Simulation summary

With HSE06, we obtain for a silicon vacancy close to the Si(110)/SiO₂ interface (2.9 Å into the Si from interface 1, at a site bonded to 4 Si) (remark: one site in one model; a nearby site is lower; a lower state of another sort isn't counted; this method missed its lab check; includes rebonding) a vertical transition level relative to the Si valence band maximum, q = -1 → -2 of 1.39 eV, an E_relax after vertical transition (-1 → -2) of 0.35 eV, a vertical transition level relative to the Si valence band maximum, q = -2 → -1 of 0.77 eV, an E_relax after vertical transition (-2 → -1) of 0.28 eV and a mass-weighted distortion ΔQ (-1/-2) of 5.4 amu^½ Å.

With HSE06, we obtain for a silicon vacancy close to the Si(001)/HfO₂ interface (4-fold Si-coordinated site in Si, 3.1 Å away from interface 1, where the upper Si(001) face meets HfO₂) (remark: one site in one model; a metastable level; this method missed its lab check; includes rebonding) a vertical transition level relative to the Si valence band maximum, q = -1 → -2 of 1.26 eV, an E_relax after vertical transition (-1 → -2) of 0.32 eV, a vertical transition level relative to the Si valence band maximum, q = -2 → -1 of 0.64 eV, an E_relax after vertical transition (-2 → -1) of 0.30 eV and a mass-weighted distortion ΔQ (-1/-2) of 4.1 amu^½ Å.

With HSE06, we obtain for an O vacancy near the interface of HfO₂/SiO₂ on the Si(001) substrate (1.3 Å from the lower Si(001) interface (interface 4) into the amorphous SiO₂, bonded to 2 Si atoms) (remark: one site in one model; a metastable level; this method missed its lab check) a vertical transition level relative to the Si valence band maximum, q = +2 → +1 of 0.65 eV, an E_relax after vertical transition (+2 → +1) of 0.45 eV and a mass-weighted distortion ΔQ (+2/+1) of 3.3 amu^½ Å.